## pair of neutral V and Cd atoms in vacuum, lowest electronic state found, classical scattering by the repulsive part of the potential, by centre-of-mass energy
scalar-relativistic r2SCAN results
remark: not checked against measurements
MTCS at 100 eV: 4.30 Å²
MTCS at 300 eV: 2.59 Å²
MTCS at 1000 eV: 1.40 Å²
MTCS at 3000 eV: 0.730 Å²

## clean RuAl(110) slab, N atom (in C11H22HfN3; bonded to 2 C and Hf; one of 2 alike) of reacted HfCp(NMe2)3 (split into C11H22HfN3 (on Al and Ru) and H (on Ru)), coverage 1.00 per nm²
r2SCAN on r2SCAN+rVV10 geometries results
remark: other products may be lower; the hole is probably overscreened in this small cell
q_Bader(N) with the core hole (hole charge included): -1.19 e
increase in the adsorbate's Bader electron population with the core hole (an overestimate of the charge transfer): 0.66

## wurtzite AlN with B on 4.17% of the cation sites, stress-free, one quasi-random Al46B2N48 cell
r2SCAN+rVV10 results
longitudinal wave velocity along the c axis at constant electric displacement: 11.27 km s⁻¹

## β-Si3N4(0001) with 6.0 NH2 and 6.0 NH per nm², reaction N-H* + Hf(OtBu)4 → N-Hf(OtBu)3* + tBuOH (first ligand exchange), 1.50 nm² cell
HSE06-D3(BJ)//r2SCAN+rVV10 results
remark: r2SCAN+rVV10 missed its lab check on barriers
activation energy from the adsorbed state: 0.89 eV
apparent barrier referenced to separated reactants: -0.11 eV
reverse barrier from the adsorbed products: 0.41 eV
effective energy barrier including the desorption step (largest climb from any state to any later state): 0.89 eV

## H-Si(111) surface with each top Si atom singly terminated, etch step (*Si)GeH2F + H2O(g) → *SiH + GeH2F(OH)(g) (H2O breaking the last Ge-Si back bond), 1.15 nm² cell
r2SCAN+rVV10 results
ZPE correction to Ea (adsorbed state → TS): -0.08 eV
ZPE correction to the transition-state energy relative to the separated reactants: -0.02 eV
ΔZPE for reactant adsorption: 0.06 eV
zero-point energy correction to the reaction energy from separated reactants to separated products: -0.01 eV

## NiAl (nickel monoaluminide) in Pm-3m, #221, one P atom captured by the Ni monovacancy, P next to 8 Al and 6 Ni
r²SCAN results
shortest phosphorus-aluminum distance: 2.55 Å
shortest phosphorus-nickel distance: 2.89 Å
off-centre distance of phosphorus from the closest ideal nickel site (vacated): 0.00 Å

## an isolated pair of neutral Be and Ti atoms, lowest electronic state found, relative to the separate atoms
scalar-relativistic ωB97M-V results
remark: not checked against measurements
interaction potential at an internuclear distance of 1.3 Å: 5.906 eV
interaction potential at an internuclear distance of 1.4 Å: 4.421 eV
interaction potential at an internuclear distance of 1.5 Å: 3.397 eV
interaction potential at an internuclear distance of 1.6 Å: 2.588 eV
interaction potential at an internuclear distance of 1.8 Å: 1.184 eV
interaction potential at an internuclear distance of 2 Å: 0.594 eV

## the reaction SiCl* → Cl* + Si* on Mo(111)
harmonic transition-state theory on rev-vdW-DF2 results
remark: this method missed its lab check on barriers; no saddle was found on the path
base-10 logarithm of the forward reaction rate constant in s⁻¹ at 200 °C: 13.0
base-10 logarithm of the forward reaction rate constant in s⁻¹ at 300 °C: 13.1
base-10 logarithm of the forward reaction rate constant in s⁻¹ at 400 °C: 13.1
log₁₀(k_−1/s⁻¹), reverse step, per site with θ = 1 for each reacting adsorbate, T = 300 °C: 2.0

## LaSi2 (lanthanum disilicide) in I4_1/amd, #141, interstitial Si
RPBE results
remark: the same calculation in r2SCAN missed its lab check on diffusion in compounds; a lower path may exist
basal-plane migration energy: 0.66 eV
activation energy for diffusion in the basal plane (formation + migration), stoichiometric crystal at 300 °C: 2.93 eV
migration barrier along c: 0.83 eV
defect formation energy plus migration barrier along the c axis, stoichiometric crystal at 300 °C: 3.11 eV

## amorphous HfO2 with 6.7 OH per nm², reaction O-H* + HfI4 → O-HfI3* + HI at a full inhibitor layer of acetylacetone (enol) (bound by Hacac + OH* → C5H7O2* + H2O; 3.3 per nm²), less one molecule per cell,, 1.19 nm² cell, gas at 10 Pa
transition-state theory on ωB97M-V//r2SCAN+rVV10 results
remark: not checked against measurements; an unconfirmed saddle; one patch of a glass that a learned potential made; with estimated vibrations
Arrhenius activation energy of the reaction from the adsorbed state at 250 °C: 1.35 eV
log10[k(250 °C)/s⁻¹] for the adsorbed precursor state reacting: 0.1
log10 of the reverse rate constant in s⁻¹ at 250 °C: -0.8
log10 of the probability of reaction per gas-surface collision at 250 °C: -0.4

## GaN (gallium nitride) in P6_3mc, #186, In replacing Ga at the I2 fault, (0001) plane,, charge 0
HSE06 on r2SCAN geometries results
remark: not checked against measurements
segregation energy at the site closest to the fault plane (negative = bound): -0.001 eV
minimum segregation energy among sites near the fault, negative if attractive: -0.005 eV

## surface-bound CO on the (110) facet of tungsten, 1.14 nm² cell
r2SCAN+rVV10//rev-vdW-DF2 results
remark: a forced packing, past saturation; lies above a mixture of thinner and denser layers in rev-vdW-DF2
coverage-averaged adsorption energy at 15.8/nm², per adsorbate, negative when stable: -1.55 eV

## silanol-terminated SiO2 (α-cristobalite, (101) face) with 4.9 single ≡Si–OH sites per nm², N atom (in C4H12N2Si; bonded to 2 C and Si) of the adsorbed product of the step O-SiH(NMe2)2* + H → O-Si(NMe2)2* + H2 (earlier: SiH(NMe2)3 binds at O-H and loses NMe2 as HNMe2), coverage 0.61 per nm²
HSE06 ΔSCF on r2SCAN+rVV10 geometries results
remark: its lab check passed, but had no case like this; the product may have lower forms
N 1s binding energy (referenced to the vacuum level of the adsorbate-free surface, calibrated to one measured line): 404.16 eV

## Mg/Zr co-doped rocksalt AlN with 4.17% Mg and 4.17% Zr on the cation sites, stress-free, one quasi-random Al44Mg2Zr2N48 cell
HSE06 on r2SCAN+rVV10 geometries results
remark: this method missed its lab check
calculated band gap (counting any defect levels): 3.9 eV

## EI fragmentation AuCl(NH3) + e⁻ → [NH3]⁺ + AuCl + 2e⁻ (gas phase)
ωB97M-V//ωB97X-D3(BJ) results
remark: not checked against measurements
thermochemical threshold Eth(0 K): 12.02 eV

## Al(CH3CH(CH2)CH3)2Cl* → Al(CH3CH(CH2)CH3)2* + Cl* on the Al/Sc-terminated Al3Sc(111) surface
RPBE//rev-vdW-DF2 results
remark: this method puts whole depositions too far uphill
reaction energy at infinite separation of the adsorbed species: -0.15 eV

## amorphous Al2O3 with 7.2 OH per nm², MoO2Cl2 adsorbed on a full inhibitor layer of hexafluoroacetylacetone (enol) (bound by Hhfac + OH* → C5HO2F6* + H2O; 2.7 per nm²), less one molecule per cell,, 1.11 nm² cell, gas at 10 Pa
transition-state theory on ωB97M-V//r2SCAN+rVV10 results
remark: not checked against measurements; one patch of a glass that a learned potential made; the slab has a lower form; with estimated vibrations
log10 of the fractional coverage of physisorbed or chemisorbed intact molecules in equilibrium with the gas at 400 °C, not counting reactions: -10.1

## gaseous CH2FI⁻, doublet, in loosely held pieces, anion of: fluoroiodomethane
ωB97X-D3(BJ) results
net atomic charge of carbon in the Hirshfeld scheme: -0.06 e
Hirshfeld charge per H atom: 0.04 e
net atomic charge of fluorine in the Hirshfeld scheme: -0.13 e
net atomic charge of iodine in the Hirshfeld scheme: -0.89 e
Hirshfeld spin on C: 0.77
Hirshfeld spin density on each hydrogen atom: 0.05

## a-InGaZnO4 obtained at a quenching rate of 3 K ps⁻¹, O atom (bonded to 1 In, 1 Ga and 1 Zn; 3.03 Å from the defect) at an O vacancy holding two H (charge +2; as one H on metal and a hydroxyl; the missing O was bonded to 1 In, 1 Ga and 2 Zn; nearest metals Ga at 1.9 Å, Zn at 2.1 Å, Zn at 2.5 Å, In at 2.6 Å and Ga at 3.5 Å)
HSE06 on r2SCAN geometries results
remark: such values missed their lab check; a learned potential made the glass; includes a lasting rearrangement of the glass
¹⁷O quadrupolar coupling constant C_Q: 5.83 MHz

## HfO2:Sc (Pca2₁, 12.5% cation-site substitution, 3.12% of O sites vacant for charge balance), (111) film at -2% biaxial strain, one quasi-random Hf28Sc4O62 cell, single domain, axis 1 the long one and 3 along the polarization as counted from fluorite
r2SCAN+rVV10 results
remark: not checked against measurements
e33: -0.95 C/m2
e31: -0.31 C/m2
e32: -1.25 C/m2
e15: 0.15 C/m2
e24: 0.62 C/m2

## wurtzite AlN with La on 16.7% of the cation sites, (0001) film at -2% biaxial strain, one quasi-random Al40La8N48 cell, uniform polarization reversal through the layered hexagonal structure
LDA results
remark: not checked against measurements
ΔEsw (switching barrier): 476.1 meV per formula unit
ΔE between final and initial polarization states, E_final − E_initial, with dopants kept on their original sites: 10.4 meV per formula unit
switched charge density along c divided by two (Ps): 132.9 μC/cm²

## gaseous Ru(CO)3(thf), name: tricarbonyl(tetrahydrofuran)ruthenium
binary-encounter-Bethe (BEB) theory on Hartree-Fock orbitals with an ωB97M-V threshold results
remark: not checked against measurements; Hartree-Fock's electronic state may differ from DFT's
maximum total ionisation cross section by electron impact: 24.3 Å²
E(σ_max) for electron-impact ionization: 86 eV

## hydrogenated amorphous silicon nitride (SiN:H) with 20% H (modelled as Si44N62H26), reaction Si-H + CH3OH → Si-OCH3 + H2 of one molecule with one Si-H bond, at one 1.48 Å bond picked as typical, with the attacked Si bonded to 1 H and 3 N, and the leaving H to 1 Si, with the molecule beside it, before it reacts
r2SCAN+rVV10 results
remark: the glass is a bond-switching model
net atomic charge on the attacked Si (Bader): 2.97 e
net atomic charge of the leaving H from Bader analysis: -0.68 e
q_Bader(O of the molecule): -1.19 e
Bader charge on the transferred H atom: 0.61 e

## In(CH3)3 + HI → In(CH3)2I + CH4 (gas-phase protonolysis)
ωB97M-V//ωB97X-D3(BJ) results
enthalpy change from reactants to products at 298 K: -182.5 kJ mol⁻¹
reaction free energy ΔG at 100 °C and 1 bar: -175.6 kJ mol⁻¹
reaction free energy ΔG at 200 °C and 1 bar: -173.6 kJ mol⁻¹
reaction free energy ΔG at 300 °C and 1 bar: -171.5 kJ mol⁻¹
reaction free energy ΔG at 400 °C and 1 bar: -169.1 kJ mol⁻¹

## hydroxylated monoclinic ZrO2(-111), with 4.5 bridging OH per nm², HfCl4 adsorbed on a full inhibitor layer of butylphosphonic acid (bound by BuPO3H2 + OH* → PC4H10O3* + H2O; 4.5 per nm²), 1.33 nm² cell, gas at 10 Pa
transition-state theory on r2SCAN+rVV10 results
remark: not checked against measurements; the reference layer relaxed to a lower form; with estimated vibrations
log10 of the fractional coverage of physisorbed or chemisorbed intact molecules in equilibrium with the gas at 250 °C, not counting reactions: -0.7

## In-Ga-Zn oxide (amorphous, 2:1:3 metal atomic ratio), Zn atom (bonded to 4 O; to 3 O without the defect; 2.38 Å from the defect) at interstitial H (charge -1; as a hydroxyl; nearest metals Zn at 2.4 Å, Ga at 2.5 Å, In at 2.7 Å, In at 2.7 Å and In at 2.7 Å)
HSE06 on r2SCAN geometries results
remark: such values missed their lab check; a learned potential made the glass; metals trap two of the electrons, and in HSE06 such forms are almost never as stable as charge +1; includes a lasting rearrangement of the glass
⁶⁷Zn quadrupole coupling constant (C_Q): -13.4 MHz

## gas-phase reaction ReI6 → ReI5 + I
PBE0-D3(BJ) results
remark: a species has a lower, rearranged form
interatomic distance from rhenium to the iodine atom of the leaving ligand in the reactant: 2.893 Å
total Mayer-Wiberg bond order to the leaving ligand: 0.57
relaxed force constant (1/compliance constant) of the scissile bond: 21 N/m
sum of Bader atomic charges over the leaving ligand in the reactant: -0.16 e
electronic bond dissociation energy without fragment relaxation: 96 kJ mol⁻¹

## gas-phase reaction TiCp(OMe)3 + H2O → Ti(OH)(OMe)3 + CpH
ωB97M(2)//PBE0-D3(BJ) results
remark: not checked against measurements; the barrier from the reactants' complex may be much higher
enthalpy of activation, ΔH‡, at T = 298 K for a single step, with separated reactants as the zero of enthalpy: 88.3 kJ mol⁻¹

## dissociation of [CdF2(H2O)4] into [CdF2(OH)(H2O)]⁻, H⁺ and 2 H2O in water
r2SCAN-D4/SMD//B3LYP-D4 with no outer waters and a literature proton hydration energy results
remark: the same calculation in ωB97M-V/SMD missed its lab check; the method's mean absolute error on like measurements is 4.0 log units
−log Ka at 25 °C: 12.0

## tetragonal STO, Al on the Ti site, charge 0, spin 1/2, about C1 symmetry, nucleus: O with 1 Al at 1.92 Å, 1 Ti at 2.16 Å and 3 Sr at 2.75 to 2.81 Å, with the most spin
HSE results
remark: this charge is never the stable one; some of the distortion may be the host's own
isotropic ¹⁷O HFCC: -40.5 MHz
anisotropic ¹⁷O hyperfine coupling constant b (A∥ = a + 2b): -108 MHz
¹⁷O CQ: -12.9 MHz
EFG asymmetry (Vxx − Vyy)/Vzz: 0.29
integrated spin magnetization in the atom's Voronoi volume: 0.720 electrons
site-projected net spin of s character (PAW sphere): 0.010 electrons

## clean Ru(0001) surface, reaction Ru(chd)(CO)3 → C9H7O3Ru* + H* (by C-H scission; Ru(chd)(CO)3 = tricarbonyl(1,3-cyclohexadiene)ruthenium), 1.01 nm² cell, gas at 10 Pa
transition-state theory on r2SCAN+rVV10 results
remark: this method missed its lab check on sticking probabilities; a lower path may exist; assumes that the H is carried off; with estimated vibrations
log10 of the site-normalised net rate (s⁻¹) at 150 °C, parallel reactions not considered: -1.2
log10 of the site-normalised net rate (s⁻¹) at 250 °C, parallel reactions not considered: 1.5
log10 of the site-normalised net rate (s⁻¹) at 350 °C, parallel reactions not considered: 3.3
log10 of the site-normalised net rate (s⁻¹) at 450 °C, parallel reactions not considered: 4.0

## 4H-silicon carbide, interstitial C, net spin 2 μB at charge 0 and 1 μB at charge -1, in a metastable form at charge -1
HISS results
remark: the spin is unsure; such barriers missed their lab check, and real ones can be far lower
classical electron capture barrier at charge 0 from the configuration coordinate diagram: 0.00 eV
Marcus barrier for electron capture in charge state 0: 0.00 eV